1. cubic NbC: DFT (PBE) density of states within about 0.2 eV of the Fermi level 0.372 states/eV per atom, mean Fermi velocity 8.018 10⁵ m/s